Calculations on Cl on S's site in Ca2P2S6 (P21/c) (site 4e at 0.08 0.19 0.93) with HSE yield a charge-state transition level (+1/-1) referenced to the VBM of 2.10 eV and a charge-state transition level (+1/-1) under the CBM of 2.13 eV.
With r²SCAN with HSE06 band edges, we obtain for the Sr<sub>Na</sub> defect in beta-NaBH<sub>4</sub> (P4<sub>2</sub>/nmc, #137) a charge-state transition level (+1/0) referenced to the VBM of 6.46 eV, a charge-state transition level (+1/0) under the CBM of 1.16 eV, a charge-state transition level (0/-1) referenced to the VBM of 7.11 eV and a charge-state transition level (0/-1) under the CBM of 0.51 eV.
With r²SCAN with HSE06 band edges, we obtain for Mg on Ge's site in Mg2GeO4 (Pnma) (remark: further charges may be stable) a charge-state transition level (-1/-2) referenced to the VBM of 3.21 eV and a charge-state transition level (-1/-2) under the CBM of 2.26 eV.
Calculations on the F<sub>O</sub> defect in Al<sub>2</sub>Si<sub>2</sub>O<sub>7</sub> (C2/c, #15) (at (0.21, 0.42, 0.11), Wyckoff 8f) with HSE yield a charge-state transition level (+1/-1) referenced to the VBM of 5.29 eV and a charge-state transition level (+1/-1) under the CBM of 1.90 eV.
Calculations on the Al<sub>Ti</sub> defect in Ti<sub>3</sub>Ba<sub>4</sub>O<sub>10</sub> (Fmm2, #42) (multiplicity 8, Wyckoff letter c, fractional position 0, 0.14, 0.49) with r²SCAN with HSE06 band edges yield a charge-state transition level (0/-1) referenced to the VBM of 0.87 eV and a charge-state transition level (0/-1) under the CBM of 2.97 eV.
With HSE, we obtain for the H<sub>i</sub> defect in ICl<sub>3</sub> (P2<sub>1</sub>/c, #14) a charge-state transition level (+1/0) referenced to the VBM of 1.42 eV, a charge-state transition level (+1/0) under the CBM of 1.47 eV, a charge-state transition level (0/-1) referenced to the VBM of 1.96 eV and a charge-state transition level (0/-1) under the CBM of 0.93 eV.
With DD-RSH-CAM, we obtain for Nb on Zr's site in tetragonal SrZrO3 (I4/mcm) (remark: The perfect crystal gains by a distortion that a defect or a carrier set off in another calculation, so it is probably unstable at 0 K, and these numbers are for the undistorted form) a charge-state transition level (+1/0) referenced to the VBM of 4.82 eV, a charge-state transition level (+1/0) under the CBM of 1.66 eV, a charge-state transition level (0/-1) referenced to the VBM of 5.43 eV, a charge-state transition level (0/-1) under the CBM of 1.05 eV, a charge-state transition level (-1/-2) referenced to the VBM of 6.12 eV and a charge-state transition level (-1/-2) under the CBM of 0.37 eV.
Calculations on the V<sub>In</sub> defect in InZnAgSe<sub>3</sub> (Cm, #8) with HSE (remark: further charges may be stable) yield a charge-state transition level (+1/-1) referenced to the VBM of 0.36 eV, a charge-state transition level (+1/-1) under the CBM of 0.59 eV, a charge-state transition level (-1/-2) referenced to the VBM of 0.61 eV and a charge-state transition level (-1/-2) under the CBM of 0.34 eV.